{"compound": "Sc2CoSiGe", "space_group": "#12", "system": "Hf at the Sc position (6-fold site), sublattice concentration 1/12", "method": "rev-vdW-DF2", "remark": "doubtful: it includes the strain energy of another functional's geometry", "substitution energy [eV]": 0.33}
{"compound": "breathing pyrochlore CuInCr4S8", "system": "P at the S position (next to 3 Cr and 1 In), sublattice concentration 1/16", "method": "r2SCAN", "substitution energy [eV]": 1.93}
{"compound": "SrAg2GaSn", "space_group": "#107", "system": "Zn at the Ag position, sublattice concentration 1/10", "method": "HSE06", "remark": "doubtful: it includes the strain energy of another functional's geometry", "substitution energy [eV]": -0.12}
{"compound": "YSi2", "space_group": "P6/mmm", "system": "Pd substituting for Si, 1 in 16", "method": "r2SCAN+SOC", "substitution energy [eV]": -3.01}
{"compound": "Ba3ScZr2O9", "space_group": "#164", "system": "Ca at the Ba position (site 2 of 2), sublattice concentration 1/6", "method": "TM", "remark": "doubtful: it includes the strain energy of another functional's geometry", "substitution energy [eV]": 0.90}
{"compound": "ZrTiSe4", "space_group": "#10", "system": "N at the Se position (next to 2 Ti and 1 Zr), sublattice concentration 1/16", "method": "r2SCAN+D3(BJ)", "substitution energy [eV]": 0.76}
{"compound": "Au9AgIn2", "space_group": "#123", "system": "Pd at the Au position (site 2 of 4), sublattice concentration 1/18", "method": "r2SCAN+rVV10", "remark": "doubtful: it includes the strain energy of another functional's geometry", "substitution energy [eV]": -0.82}
{"compound": "Cu4TeSe5", "space_group": "#59", "system": "As at the Se position (next to 4 Cu), sublattice concentration 1/20", "method": "r2SCAN", "substitution energy [eV]": 0.83}
{"compound": "W2S3Se", "space_group": "#156", "system": "Cl at the Se position, sublattice concentration 1/4", "method": "MACE-MPA-0+D3(BJ) (machine-learned potential)", "substitution energy [eV]": 0.16}
{"compound": "Y4SbBi3", "space_group": "#13", "system": "As at the Bi position (site 3 of 3), sublattice concentration 1/12", "method": "PBEsol", "substitution energy [eV]": -0.97}
{"compound": "epsilon-FeSi-type NiSi", "system": "Zn at the Si position, sublattice concentration 1/16", "method": "r2SCAN", "substitution energy [eV]": -0.90}
{"compound": "Hf2PdAl3", "space_group": "P63/mmc", "system": "Si substituting for Al, 1 in 18", "method": "PBEsol", "substitution energy [eV]": -0.35}